Crystal; Space group; System; Theory; Result
Rb2ZrCl2I4; C2/m, No. 12; biaxially strained by +1.5% in the (001) plane; DD-r2SCANH+SOC; calculated smallest direct gap 4.130 eV
Y2AlInO6; P2_1/c, No. 14; -; r2SCAN; energy of formation -3.21 eV/atom